First-principles data

- ordered GeTe0.5S0.5, nanosheet: PBE electron affinity 3.35 eV
- antifluorite Rb2Se in Fm-3m, (110)-oriented surface, 5.7 Å slab: r2SCAN+D3(BJ)-ATM electron affinity 1.19 eV
- HfSnO3 in R-3, nanosheet, 2L: r2SCAN electron affinity 2.36 eV
- InAl5P3As3 in Cm, (010)-oriented surface, 17.9 Å slab: PBEsol electron affinity 4.46 eV
- KZnBi in P4/nmm, (100) surface, 4.7 Å film: rSCAN electron affinity 2.83 eV
- Sn8TeS3Se4, sheet: PBE electron affinity 3.32 eV
- PtS2, nanosheet: HSE06 electron affinity 4.40 eV
- rhombohedral Al4C3 in R-3m, (11-20) surface, 6.7 Å film: LDA electron affinity 3.47 eV
- Sn2Ge2SeTe3 in Cm, (010)-oriented surface, 10.8 Å slab: PBE electron affinity 4.08 eV
- rock-salt NaF in Fm-3m, (001) surface, 6.8 Å film: LDA electron affinity 1.25 eV
- GeSb2Te4, nanosheet: PBEsol (remark: doubtful) electron affinity 4.19 eV
- 1T-HfS2 in P-3m1, nanosheet, 3L: r2SCAN+rVV10 electron affinity 5.23 eV
- Al2CS in R3m, (11-20)-oriented surface, 5.2 Å slab: r2SCAN electron affinity 4.14 eV
- beta-AlGaO3, (100)-oriented surface, 5.8 Å slab: PBE electron affinity 3.76 eV
- WZ AlAs, (10-10)-oriented surface, 17.4 Å slab: PBE electron affinity 3.60 eV [lab value: AlAs (zincblende, F-43m): electron affinity 3.5 eV (298 K)]
- c-Si, (110)-oriented surface, 3.8-Å-thick slab passivated with hydrogen: HSE06@PBE electron affinity 2.65 eV
- BeF2 in P6_222, (10-11)-oriented surface, 6.6 Å slab: PBE+D3(BJ) electron affinity 2.44 eV
- WSSe in P3m1, nanosheet, 3L: HSE06@PBE (remark: doubtful) electron affinity 3.63 eV
- InSbTeSe2, nanosheet: HSE06 (remark: doubtful) electron affinity 4.84 eV
- Zn4CdS4Te in R3m, (11-20)-oriented surface, 8.0 Å slab: PBE+D3(BJ) electron affinity 3.63 eV
- Zn2MgO3 in C2, (100)-oriented surface, 4.8 Å slab: PBEsol electron affinity 3.62 eV
- delafossite YCuO2 in R-3m, (11-20) surface, 7.0 Å film: HSE06 electron affinity 1.54 eV
- Au2O3 in Fdd2, (010) surface, 9.6 Å film: HSE06@PBE electron affinity 6.24 eV
- Sn2Ge3SeTe4 in Cm, (010)-oriented surface, 4.2 Å slab: HSE06 (remark: doubtful: the k-mesh, or the interpolation on it, may be too coarse) electron affinity 3.65 eV
- Ca2SnO4 in Pbam, (100) surface, 8.6 Å film: PBE+rVV10L electron affinity 4.06 eV
- α-GaLiO2, (11-20)-oriented surface, 4.3 Å slab: HSE06@PBE electron affinity 3.02 eV
- ordered GaP0.6As0.4 in R3m, (11-20)-oriented surface, 5.9 Å slab: revTPSS electron affinity 4.96 eV
- Pb2SSe in P4/nmm, (100) surface, 4.2 Å film: PBEsol electron affinity 3.24 eV
- ordered Hf0.5Zr0.5O2 in P2_1/m, (010)-oriented surface, 3.6 Å slab: PBEsol electron affinity 2.49 eV
- In2WO6 in P42/mnm, (001) surface, 4.8 Å film: HSE06 electron affinity 3.71 eV
- wurtzite AlN in P6_3mc, (10-10)-oriented surface, 16.2 Å slab: revPBE+D3(BJ) electron affinity 2.64 eV [lab value: AlN (wurtzite, P63mc): electron affinity 1.9 eV (298 K)]
- MnNa2Cl4 in Pbam, (010)-oriented surface, 18.1 Å slab: PBE electron affinity 3.42 eV